Calculated properties

Formula & Symmetry & Method & Result \\
\hline
Ca2HgF6 & Immm & HSE06+BSE & binding energy of the lowest direct exciton 1.698 eV; refractive index at 589 nm with excitons 1.656 \\
LuNbS₄ & C2/c, monoclinic & SevenNet-l3i5 (machine-learned potential) & lowest optical phonon at the zone centre (negative if imaginary) 61.04 cm⁻¹ \\